TaRhCuGa (F-43m), neutral Ta-on-Ga antisite, 32-atom cell, from the pure elements by DFT-r2SCAN → E_f 2.08 eV
Zr2Si (#157), Ga at the Si position (GaSi) (site 1 of 2), 1 of 9 replaced by DFT-r2SCAN → unit-cell parameter a 7.398 Å, c-axis length 3.783 Å, mean distance between the dopant and its 9 nearest neighbours 2.808 Å, change in cell volume per atom 0.475 %
Ta4Nb5 (#164), (10-10) slab, 4.0-Å-thick slab by HISS (remark: doubtful: it includes the strain energy of another functional's geometry) → surface energy σ 2.77 J/m²
MoNi8 (#139), neutral Mo-on-Ni antisite (MoNi) (next to 2 Mo and 10 Ni), 27 atoms/cell by DFT-r2SCAN → mean outward relaxation of the nearest neighbours around the defect 0.021 Å, largest displacement of a host atom 0.056 Å
In5Al2As7 (#119) by DFT-HSE06 → calculated max. energy gap near EF 0.939 eV, calculated highest occupied to lowest unoccupied eigenvalue gap 0.939 eV
Sb2SSe2 (#160), 2D sheet, 1-layer by TASK → hole effective mass mh* harmonically averaged over directions 0.411 m_e
Ca2BiO4 (#227) by DFT-PBEsol → average DOS within approximately ±0.4 eV of the Fermi level 0.346 states/eV per atom
WSSe (#58), neutral W vacancy defect (VW), 24-atom cell, chemical potentials of the pure elements by rev-vdW-DF2 → E_f 4.90 eV